DFT results

PET-MAD-S 1.6 (machine-learned potential) gives a neutral W-on-As antisite (next to 1 Mo and 3 W) in TaW2MoAs6 (Cm) (30-atom cell, from the pure elements) a ΔEf of 2.71 eV.

GGA-PBEsol predicts that a neutral vacancy on the S sublattice (next to 4 Zn) in magnesium cadmium zinc sulfide (Mg2CdZn3S6) (#8) (24-atom cell, chemical potentials of the pure elements) (remark: doubtful: it relaxed to a cell whose proportions differ from the given one's by over 8%) has a ΔEf of 3.92 eV.

MS1 gives a neutral vacancy on the Ca sublattice in intermetallic CaLaPt4 (#216) (24-atom cell, chemical potentials of the pure elements) (remark: doubtful: it includes the strain energy of another functional's geometry) a ΔEf of 1.81 eV.

r2SCAN+rVV10 gives a neutral vacancy on the S sublattice (next to 1 Ag and 3 Cr) in silver chromium tantalum sulfide (Ag2Cr3TaS8) (#166) (28-atom cell, chemical potentials of the pure elements) (remark: doubtful: it includes the strain energy of another functional's geometry) a ΔEf of 2.87 eV.